compound & space group & theory & result \\
\hline
I6 In2 K1 Rb3 & C2/m & r2SCAN+rVV10 & principal component of the electric field gradient at the potassium site 0.25 ×10²¹ V/m²; EFG asymmetry (K) 0.20; magnitude of the K quadrupole coupling constant 0.369 MHz; max. NQR freq. (K) 0.186 MHz; principal component of the electric field gradient at the indium site 0.44 ×10²¹ V/m²; EFG asymmetry (In) 0.10 \\
Mg2PtZn3 & R-3m & r²SCAN & computed band gap in the presence of spin-orbit coupling 0.00 eV \\